{"compound": "α-cristobalite SiO2(101) slab bearing 4.9 single silanols (≡Si-OH) per square nanometer of surface", "system": "band of the bend of OH bonded to B and Hf (the higher in wavenumber of 2 such; one mode per cell) at the reacting site after the step B-O-H* + HfCl4 → B-O-HfCl3* + HCl (earlier: BCl3 binds at O-H and loses Cl as HCl, then H2O replaces the grafted group's Cl with OH, releasing HCl (twice)), 1.6 nm² cell", "method": "rev-vdW-DF2", "remark": "such values missed their lab check in r2SCAN+rVV10; the product may have lower forms", "harmonic frequency [cm^-1]": 963}